DFT results

Compound	System	Theory	Mg-C distance (center to ligand) [Å]	Mg-O distance [Å]	Cp-Mg-O angle [degrees]
gaseous MgCp(OSiMe3)	name: (cyclopentadienyl)(trimethylsiloxo)magnesium	ωB97X-D3(BJ)	2.299	1.791	180